DFT results

The (110) surface of TlInF3 in C2/m (8.4 Å film) was studied in HISS, where its calculated bandgap equals 4.23 eV. The (11-20) surface of LiBC in P63/mmc (6.9 Å film) was studied in revTPSS (remark: doubtful: it includes the strain energy of another functional's geometry), where its specific surface energy equals 2.79 J m-2. The point defect v_Nb× in Mo3NbHf2 in No. 166 (supercell size: 24 atoms, reference: pure elements) was studied in MS-PBEl (remark: doubtful: it includes the strain energy of another functional's geometry), where its formation energy equals 3.48 eV. Within DFT (PBEsol), a (001) slab of Nb2FeO6 in No. 12 (t_film = 6.0 Å) is found to have a total magnetic moment per atom of 0.44 μB per atom. Within r²SCAN+SOC, CaPtSn in P-62m (remark: doubtful: it includes the strain energy of another functional's geometry) is found to have an enthalpy of formation of -0.93 eV/atom. Within DFT (PBEsol), the point defect v_Br× in a sheet of Mn2CdBr6 (supercell size: 36 atoms, reference: pure elements) is found to have a formation energy of 3.01 eV. Within WC, SnGa3Ni4Sr2 in No. 21 is found to have an electronic density of states near the Fermi level (within about 0.4 eV) of 0.592 states/eV per atom. Within r2SCAN meta-GGA, the point defect Ni_Hf in HfSi2 in No. 15 (1 out of 10) is found to have a substitutional energy of 2.60 eV. Within r²SCAN+D3(BJ)-ATM, the point defect P_C (site 3 of 3) in V3Ti3C5N in No. 123 (1 out of 20) (remark: doubtful: it includes the strain energy of another functional's geometry) is found to have a substitutional energy of 1.69 eV. Within HSEsol, a (110) slab of InCuTiMg (about 11 Å thick, with aluminum in place of the outermost indium) is found to have an electronic density of states near the Fermi level (within about 0.2 eV) of 0.344 states/eV per atom, a spin polarization near the Fermi level of 3.35 % and a largest local spin magnetic moment μ_spin of 1.092 Bohr magnetons. Within r²SCAN+D3(BJ), Zn substituting for Mg in Ca2MgS3 in P-3m1 (1 in 4) (remark: doubtful: it includes the strain energy of another functional's geometry) is found to have a substitutional energy of 2.27 eV. Within DFT (PBEsol), the point defect P_Se (site 3 of 8) in ordered Hg0.125Zn0.875Se in No. 6 (1 out of 16) (remark: doubtful) is found to have a total magnetization of the cell of 0.393 Bohr magnetons and a largest local spin magnetic moment μ_spin of 0.074 Bohr magnetons. Within SevenNet-l3i5 (machine-learned potential), the point defect v_Ti× in InIr2Ti in No. 123 (supercell size: 32 atoms, reference: pure elements) is found to have a formation energy of 3.45 eV. Within r2SCAN meta-GGA, the point defect Mo_Ir× in IrMoSi in No. 62 (24-atom supercell) is found to have a mean radial displacement of the defect's first coordination shell (positive outward) of 0.104 Å and a largest host-atom relaxation distance of 0.229 Å. The point defect v_Cd× in CdO in No. 223 (24-atom supercell) was studied in r2SCAN meta-GGA, where its mean radial displacement of the defect's first coordination shell (positive outward) equals 0.317 Å and its largest host-atom relaxation distance equals 0.323 Å. W8Nb2Ta in No. 12 was studied in N12 (remark: doubtful: it includes the strain energy of another functional's geometry), where its enthalpy of formation equals -0.07 eV/atom.